Compound & Space group & Case & Method & Remark & Result \\
\hline
Ba$_2$TaSnO$_6$ & P4/mmm, #123 & at 16 GPa & r²SCAN-L & - & average DOS within approximately ±0.2 eV of the Fermi level 0.308 states/eV per atom \\
Pt$_3$Au$_5$ & R-3m, #166 & - & optB88-vdW & doubtful & average DOS within approximately ±0.2 eV of the Fermi level 0.475 states/eV per atom \\
alpha-Sn & Fd-3m & +0.8% uniaxial strain along [001] & WC & - & average DOS within approximately ±0.2 eV of the Fermi level 0.083 states/eV per atom \\
ordered PtSi$_{0.75}$Ge$_{0.25}$ & R3m, #160 & - & DFT-PBEsol & doubtful & average DOS within approximately ±0.2 eV of the Fermi level 0.194 states/eV per atom \\
Pt$_2$CdAl & P4/mmm, #123 & - & PBEsol+SOC & - & average DOS within approximately ±0.2 eV of the Fermi level 0.294 states/eV per atom \\
ZrNbC & P-62m, #189 & - & LAK & - & average DOS within approximately ±0.2 eV of the Fermi level 0.739 states/eV per atom \\
TiGe$_3$ & I4/mmm, #139 & on the lattice of TiGa3 & WC & - & average DOS within approximately ±0.2 eV of the Fermi level 0.570 states/eV per atom; Fermi-surface average of v$_F$ 4.591 10⁵ m/s \\
HfVSe$_2$Te$_2$ & P2/m, #10 & - & DFT (LDA) & - & average DOS within approximately ±0.2 eV of the Fermi level 0.622 states/eV per atom; spin polarisation of the electronic states near the Fermi level 27.88 %; maximum atom-resolved spin moment 0.596 μB \\
ordered Sn$_{0.5}$Ge$_{0.5}$ & P6$_3$mc, #186 & - & DFT-HSE06 & - & average DOS within approximately ±0.2 eV of the Fermi level 0.008 states/eV per atom \\
WAl$_5$ & R32, #155 & +1.2% uniaxial strain along [1-100] & DFT-HSE06 & - & average DOS within approximately ±0.2 eV of the Fermi level 0.254 states/eV per atom; strain energy E$_s$ 1.300 meV per atom; uniaxial stress (tension positive) 2.190 GPa \\
Mg$_4$Pt$_3$AuGa$_2$ & C2, #5 & +2% biaxial strain in the (001) plane & DFT-PBEsol & - & average DOS within approximately ±0.2 eV of the Fermi level 0.308 states/eV per atom; strain energy E$_s$ 7.225 meV per atom; mean in-plane normal stress in the tension-positive convention 3.284 GPa \\
YRuAl & P-6m2 & - & DFT (LDA) & - & average DOS within approximately ±0.2 eV of the Fermi level 0.639 states/eV per atom; Fermi-surface average of v$_F$ 4.773 10⁵ m/s \\
1T-GeTe2 & P-3m1 & - & rVV10+SOC & - & average DOS within approximately ±0.2 eV of the Fermi level 0.632 states/eV per atom \\
BaLa2Ir & R3m & - & optB88-vdW+SOC & - & average DOS within approximately ±0.2 eV of the Fermi level 1.008 states/eV per atom \\
Ba$_2$Au & P-3m1, #164 & - & DFT-PBEsol & - & average DOS within approximately ±0.2 eV of the Fermi level 0.776 states/eV per atom; Fermi-surface average of v$_F$ 4.421 10⁵ m/s; VRH shear modulus G 6.19 GPa; aggregate Young's modulus Y (VRH) 16.07 GPa; elastic stiffness coefficient c$_{11}$ 28.15 GPa; elastic stiffness coefficient c$_{12}$ 9.69 GPa \\
ordered InP$_{0.25}$Sb$_{0.75}$ & R3m, #160 & -4.5% biaxial strain in the (0001) plane & OFR2 & - & average DOS within approximately ±0.2 eV of the Fermi level 0.043 states/eV per atom \\
NbW & Cmmm, #65 & - & OFR2 & - & average DOS within approximately ±0.2 eV of the Fermi level 0.646 states/eV per atom; Fermi-surface average of v$_F$ 7.265 10⁵ m/s; unscreened plasma energy averaged over polarisation directions 8.041 eV; product of resistivity and electron mean free path, averaged over directions 6.744 10⁻¹⁶ Ω m² \\
Ni5GeSi & P4/mmm & - & BLYP & - & average DOS within approximately ±0.2 eV of the Fermi level 0.282 states/eV per atom \\
LiFe$_2$Si & Fm-3m, #225 & - & PBEsol+SOC & - & average DOS within approximately ±0.2 eV of the Fermi level 1.246 states/eV per atom; maximum atom-resolved spin moment 1.206 μB; maximum absolute site-resolved orbital moment m$_{orb}$ 0.063 μB \\
VIrSb & F-43m, #216 & at 2.5 GPa & DFT-HSE06 & - & average DOS within approximately ±0.2 eV of the Fermi level 0.386 states/eV per atom; spin polarisation of the electronic states near the Fermi level 95.77 %; maximum atom-resolved spin moment 1.268 μB \\
Na$_2$InPb & F-43m, #216 & on the lattice of Na2CdPb & DFT-PBEsol & - & average DOS within approximately ±0.2 eV of the Fermi level 0.577 states/eV per atom; Fermi-surface average of v$_F$ 6.847 10⁵ m/s \\
CaZn$_2$GaSi & I4mm, #107 & - & r²SCAN+SOC & - & average DOS within approximately ±0.2 eV of the Fermi level 0.195 states/eV per atom \\
MgLa$_3$O & Pm-3m, #221 & - & vdW-DF2 & doubtful & average DOS within approximately ±0.2 eV of the Fermi level 0.796 states/eV per atom \\
trigonal Zr3SSeTe4 & P3m1 & biaxial ε∥ = -1%, (0001) plane & HSE03+SOC & - & average DOS within approximately ±0.2 eV of the Fermi level 0.166 states/eV per atom \\
HfMoS3Te & P3m1 & +1.6% biaxial strain in the (0001) plane & rVV10 & - & average DOS within approximately ±0.2 eV of the Fermi level 0.378 states/eV per atom; strain energy E$_s$ 6.603 meV per atom; mean in-plane normal stress in the tension-positive convention 2.886 GPa \\
CuSnS3 & R-3 & - & DFT (LDA) & - & average DOS within approximately ±0.2 eV of the Fermi level 0.691 states/eV per atom \\
CaAg$_4$P$_2$ & Cmmm, #65 & at 10 GPa & rev-vdW-DF2 & - & average DOS within approximately ±0.2 eV of the Fermi level 0.240 states/eV per atom \\
Ca$_3$La$_2$ & R-3m, #166 & at 8 GPa & r²SCAN+SOC & - & average DOS within approximately ±0.2 eV of the Fermi level 1.214 states/eV per atom \\
Ti$_4$WCo$_3$ & P4/mmm, #123 & - & DFT-HSE06 & - & average DOS within approximately ±0.2 eV of the Fermi level 0.589 states/eV per atom \\
Ta$_5$W & Cmmm, #65 & - & MS-PBEl & - & average DOS within approximately ±0.2 eV of the Fermi level 1.117 states/eV per atom \\
Ba$_2$Zn$_2$SiPb & P-6m2, #187 & +2.25% shear strain between [1-100] and [11-20] & DFT-PBEsol & - & average DOS within approximately ±0.2 eV of the Fermi level 0.365 states/eV per atom; strain energy E$_s$ 1.406 meV per atom; τ 0.653 GPa \\
CaLaIr2 & Fm-3m & - & optB88-vdW & - & average DOS within approximately ±0.2 eV of the Fermi level 0.597 states/eV per atom; Fermi-surface average of v$_F$ 6.084 10⁵ m/s \\